First-principles data

formula	space group	system	method	remark	result
Ti$_{2}$Gd$_{2}$O$_{7}$	Fd$\bar{3}$m, No. 227	$\mathrm{Hf_{Ti}}$, 1/8 substitution	PBEsol	-	total magnetic moment per cell 56 Bohr magnetons; largest atomic spin magnetic moment 6.838 Bohr magnetons
VLi$_{3}$OF$_{5}$	P1, No. 1	$\mathrm{Cr_{V}}$, 1/4 substitution	LDA+U	-	total magnetic moment per cell 5 Bohr magnetons; largest atomic spin magnetic moment 2.033 Bohr magnetons
chalcopyrite ZnSnAs2	I-42d	Mo substituting for Sn, 1 in 8	rMS-RPBEl	-	total magnetic moment per cell 2.001 Bohr magnetons; largest atomic spin magnetic moment 1.534 Bohr magnetons
CaNaClBr$_{2}$	Cmcm, No. 63	$\mathrm{Na_{Ca}}$ (q = 0), periodic cell with 30 atoms	PBEsol	doubtful: the moment doesn't fit the electron count, so bands are partly filled on this k-mesh	total magnetic moment per cell 0.837 Bohr magnetons; largest atomic spin magnetic moment 0.111 Bohr magnetons
FeAs$_{2}$O	Pmc2$_{1}$, No. 26	$\mathrm{O_{i}}$ (q = 0), periodic cell with 32 atoms	SOGGA	doubtful	total magnetic moment per cell 0.113 Bohr magnetons; largest atomic spin magnetic moment 3.288 Bohr magnetons
TiFe$_{3}$Bi$_{3}$PbO$_{12}$	P1, No. 1	$\mathrm{Pb_{Bi}}$ (q = 0) (site 2 of 3), periodic cell with 40 atoms	r²SCAN+rVV10	not the ground state	total magnetic moment per cell 29 Bohr magnetons; largest atomic spin magnetic moment 3.829 Bohr magnetons
Ti6Ga2O	Fm-3m	neutral Ga vacancy, 36-atom cell	r²SCAN	doubtful: the moment doesn't fit the electron count, so bands are partly filled on this k-mesh	total magnetic moment per cell 3.554 Bohr magnetons; largest atomic spin magnetic moment 0.176 Bohr magnetons
TiAlScO$_{5}$	Cmc2$_{1}$, No. 36	$\mathrm{F_{O}}$ (site 4 of 5), 1/30 substitution	PBEsol	-	total magnetic moment per cell 1 Bohr magnetons; largest atomic spin magnetic moment 0.423 Bohr magnetons
SrCuNiF6	C2	neutral F vacancy (site 3 of 3), 27-atom cell	r²SCAN+rVV10	-	total magnetic moment per cell 8 Bohr magnetons; largest atomic spin magnetic moment 1.756 Bohr magnetons
Mg$_{4}$RbP$_{2}$As	P4/mmm, No. 123	$\mathrm{v_{Mg}}$ (q = 0), periodic cell with 32 atoms	LDA	doubtful	total magnetic moment per cell 0.304 Bohr magnetons; largest atomic spin magnetic moment 0.043 Bohr magnetons
AlTlI$_{4}$	P2$_{1}$/c, No. 14	$\mathrm{v_{I}}$ (q = 0) (site 1 of 4), periodic cell with 24 atoms	r²SCAN	-	total magnetic moment per cell 1 Bohr magnetons; largest atomic spin magnetic moment 0.307 Bohr magnetons
chalcopyrite ZnSnP2	I-42d	W substituting for Sn, 1 in 8	LDA	doubtful: the moment doesn't fit the electron count, so bands are partly filled on this k-mesh	total magnetic moment per cell 1.116 Bohr magnetons; largest atomic spin magnetic moment 0.490 Bohr magnetons
Ti$_{3}$La$_{4}$O$_{12}$	R$\bar{3}$, No. 148	$\mathrm{Mo_{Ti}}$ (site 2 of 2), 1/6 substitution	PBEsol	-	total magnetic moment per cell 2 Bohr magnetons
BaSi2	P4332	Zr substituting for Ba, 1 in 8	LDA	-	total magnetic moment per cell 0.002 Bohr magnetons; largest atomic spin magnetic moment 0.001 Bohr magnetons
C$_{3}$Se$_{2}$Cl$_{4}$	P2$_{1}$/m, No. 11	$\mathrm{Cl_{Se}}$ (q = 0), periodic cell with 36 atoms	r²SCAN+D3(BJ)	-	total magnetic moment per cell 1 Bohr magnetons; largest atomic spin magnetic moment 0.208 Bohr magnetons
MgCdZnSe3	Cm	Cu substituting for Zn, 1 in 6	r²SCAN+rVV10	-	total magnetic moment per cell 1 Bohr magnetons; largest atomic spin magnetic moment 0.387 Bohr magnetons